Co2 Si2 Zr1 (I4/mmm)
functional: PET-OMat-S (machine-learned potential)
V/N: 13.6 Å³/atom

calcium monosilicide (CaSi) (Cmcm), on the lattice of SrSi
functional: DFT-PBE
lowest zone-center optical phonon frequency (negative if imaginary): 107.8 cm^-1

rock-salt tantalum monocarbide, -1.6% biaxial strain in the (001) plane
functional: DFT-PBE
remark: doubtful
total energy per atom referenced to zero strain: 14.33 meV per atom

cubic strontium difluoride
functional: GW (G0W0 from PBE)
computed minimum direct band gap: 10.10 eV

Al4 Cd1 Co1 (Pmma)
functional: DFT-PBEsol
V/N: 16.1 Å³/atom

ordered Zr0.25Ti0.75Si (Pm), -1% biaxial strain in the (001) plane
functional: PET-MAD-S 1.6 (machine-learned potential)
V/N: 15.4 Å³/atom

Ge1 O4 Sn2 Zn1, atomically thin sheet
functional: HSE06@PBE
computed electronic band gap: 3.38 eV

Cu4 Nb2 Ta1 Ti1 (P4mm), at 4 GPa
functional: LDA (VWN)
electronic density of states near the Fermi level (within about 0.2 eV): 0.782 states/eV per atom